DFT results

[r²SCAN+U] magnesium iron oxide Mg₄FeO₅ (R-3m, #166): volume = 9.5 Å³/atom
[r²SCAN+U] Sr2CoMnO5 (Ima2): volume = 13.2 Å³/atom